At the LAK on r2SCAN geometries level, an O atom (bonded to 1 In and 2 Ga at 1.86 to 2.25 Å) in indium gallium oxide (amorphous, 1 In per 2 Ga) (no defects, quench #6) (remark: such values missed their lab check; a learned potential made the glass) shows a ¹⁷O quadrupole coupling C_Q (eQV_zz/h) of 5.72 MHz. At the HSE06 on r2SCAN geometries level, an O atom (bonded to 3 Ga and 1 Zn; to 2 Ga and 1 Zn without the defect; 2.62 Å from the defect) at interstitial H (charge -1; as H on metal; nearest metals Ga at 1.6 Å, Zn at 2.2 Å, Ga at 2.5 Å, Zn at 2.9 Å and Zn at 3.0 Å) in gallium zinc oxide (amorphous, 1 Ga per 1 Zn) (remark: such values missed their lab check; a learned potential made the glass; usually not the lowest form at this charge) shows a ¹⁷O quadrupole coupling C_Q (eQV_zz/h) of 2.70 MHz. According to r2SCAN with semicore states, an O atom (bonded to 3 Ga at 1.83 to 1.95 Å) in amorphous Ga-Zn oxide (Ga:Zn = 2:1) (defect-free, quenched sample 6) (remark: such values missed their lab check; a learned potential made the glass) has a ¹⁷O quadrupole coupling C_Q (eQV_zz/h) of 5.85 MHz. According to HSE06 on r2SCAN geometries, an O atom (neighbours Ga at 1.80 Å (which has 4 O), Ga at 1.84 Å (3 O); 3.79 Å from the defect) at an O vacancy holding one H (charge -1; as H on metal; the missing O was bonded to 3 Ga; nearest metals Ga at 1.9 Å, Ga at 2.0 Å, Ga at 2.5 Å, Ga at 2.9 Å and Zn at 3.0 Å) in amorphous Ga-Zn oxide (Ga:Zn = 5:1) (remark: such values missed their lab check; a learned potential made the glass; metals trap two of the electrons; includes a lasting rearrangement of the glass) has a ¹⁷O quadrupole coupling C_Q (eQV_zz/h) of 5.43 MHz and an electric field gradient asymmetry parameter of 0.86.